Simulation summary

HSE06-D3(BJ)//r2SCAN+rVV10 predicts that the etch step (*Si)CF3 → *SiF + CF2(g) (CF2 leaving; once the site has reacted with 2 F2; C in place of the reacting Si atom) on Si(100)-(2×1), with one F on each dimer atom (1.18 nm² cell) (remark: not checked against measurements; may include the relief of strain in an etched pit; other bonds change too) has a reaction energy (to the adsorbed products, before desorption) of 0.99 eV. rev-vdW-DF2//r2SCAN+rVV10 predicts that the reaction Zr(NMe2)4 → C8H23N4Zr* + H* (by C-H scission; Zr(NMe2)4 = tetrakis(dimethylamido)zirconium) at a full inhibitor layer of acetic acid (bound by AcOH → C2H3O2* + ½ H2; 6.7 per nm²) on bare Cu(111) (1.48 nm² cell) (remark: not checked against measurements; the inhibitors move aside, over an unknown barrier) has a ΔE, separated reactants → adsorbed products of -0.04 eV. r2SCAN+rVV10//rev-vdW-DF2 gives the reaction SiH3N(CH3)2* → SiH2N(CH3)2* + H* on W(110) (remark: not checked against measurements) a surface reaction energy ΔE, each adsorbate in its own cell of -0.30 eV. optB88-vdW//rev-vdW-DF2 gives the bond scission of adsorbed CC(O)CO that gives CC(C)O* and O* on molybdenum (111) (remark: not checked against measurements) a surface reaction energy ΔE, each adsorbate in its own cell of -0.85 eV.